{"formula": "tetragonal strontium palladium germanide SrPd2Ge2", "sg": "I4/mmm, tetragonal", "case": "(100)-oriented surface, 8.7 Å film", "xc": "LDA", "work function [eV]": 4.09}
{"formula": "rhombohedral MnFe2Ni intermetallic", "sg": "R-3m, rhombohedral", "case": "(11-20)-oriented surface, 4.9 Å film", "xc": "HISS", "density of states within about 0.2 eV of the Fermi level [states/eV per atom]": 0.169, "spin polarisation near the Fermi level [%]": 20.52, "largest spin moment on one atom [μB]": 4.047}
{"formula": "D022 Al3Ti", "sg": "I4/mmm, tetragonal", "case": "Pt-on-Al substitution (PtAl) (site 2 of 2), 1 in 27", "xc": "vdW-DF3-opt1", "remark": "doubtful: it includes the strain energy of another functional's geometry", "substitution energy [eV]": -0.79}
{"formula": "tetragonal BaAl2Sn2 intermetallic", "sg": "P4/nmm, tetragonal", "case": "(100)-oriented surface, 5.1 Å film", "xc": "PBEsol", "work function [eV]": 3.82}